| crystal | functional | remark | log10 of an upper bound on the high-pressure rate constant in s⁻¹ (200 °C) | log10 of an upper bound on the high-pressure rate constant in s⁻¹ (300 °C) | log10 of an upper bound on the high-pressure rate constant in s⁻¹ (400 °C) |
|---|---|---|---|---|---|
| gas-phase reaction SbBr3 → SbBr2 + Br | a collision-limit estimate on r2SCAN-D4//PBE0-D3(BJ) | not checked against measurements | -12.9 | -7.7 | -4.0 |
| gas-phase reaction ScCp2(iPr) → ScCp2 + iPr | a collision-limit estimate on ωB97M(2)//PBE0-D3(BJ) | not checked against measurements | -5.5 | -1.0 | 2.1 |
| the gas-phase reaction GaCl(NMe2)2 → Ga(NMe2)2 + Cl | a collision-limit estimate on CCSD(T)//PBE0-D3(BJ) | not checked against measurements | -31.8 | -23.3 | -17.3 |
| the gas-phase reaction MoCl3(OH)2 → MoCl3(OH) + OH | a collision-limit estimate on r2SCAN-D4//PBE0-D3(BJ) | not checked against measurements | -13.7 | -8.2 | -4.2 |